crystal & space group & system & theory & net magnetic moment μ [μB/atom] & lab value \\
\hline
CrTi3HfN5 & #107 & - & hybrid DFT (HSE06) & 0.21 & - \\
Mn4Ni3Pd & #229 & - & DFT (PBEsol) & 0.00 & - \\
MnCu7Bi4 & #38 & - & SCAN & 0.31 & - \\
MnNi3 & P4/mmm & +0.8% uniaxial strain along [001] & DFT (PBE) & 0.00 & unstrained Ni0.75Mn0.25 (Pm-3m): saturation moment per atom 1.02 μB (atomically ordered) \\